{"formula": "α-cristobalite SiO2(101) with 4.9 single silanols per nm²", "case": "band of the Si-O stretch of OH bonded to Hf and Si (one mode per cell) at the reacting site after the step Ge-O-H* + Hf(NMe2)4 → Ge-O-Hf(NMe2)3* + HNMe2 (earlier: GeCl4 binds at O-H and loses Cl as HCl, then H2O replaces the grafted group's Cl with OH, releasing HCl (three times)), 1.6 nm² cell", "xc": "r2SCAN+rVV10", "remark": "the product may have lower forms", "average interatomic distance in the bonds that stretch [angstrom]": 1.653, "longitudinal interatomic force constant (Cartesian IFC) of the bond [eV/Å²]": 22.0}
{"formula": "polar orthorhombic hafnium oxide", "sg": "Pca21", "case": "nearest-neighbor C_O–H_i pair, charge 0, spin 1/2, on the O site with 3 Hf at a mean 2.10 Å, about C1 symmetry, nucleus: H with 1 C at 1.10 Å and 3 Hf at 2.41 to 2.55 Å, part of the defect, 1.1 Å from the atom with the most spin", "xc": "HSE", "remark": "this charge is never the stable one; the electron may be partly the host's own", "weakest principal component of the ¹H hyperfine interaction [MHz]": 13.0, "¹H hyperfine parameter A2 (principal values ordered by magnitude) [MHz]": -18.4, "¹H principal hyperfine coupling constant (largest in magnitude) [MHz]": -50.4}